We ran PBEsol + Landauer transport on the fcc Cu Σ11 (113)[1-10] symmetric tilt GB with O at the boundary (interstitial, 4.72 solute atoms per nm²) (remark: the same calculation in r2SCAN missed its lab check on pure metals' clean boundaries; may not be converged) and found that its specific resistance added to the clean boundary's is 0.596 fΩ m², its specific resistance is 0.661 fΩ m², its mean electron reflection probability is 42.9 % and its Landauer conductance per area is 0.6488 ×10¹⁵ S/m².